compound & space group & functional & density of states within about 0.4 eV of the Fermi level [states/eV per atom] \\
\hline
V6CoRh & Pm-3 & DFT-r2SCAN & 0.910 \\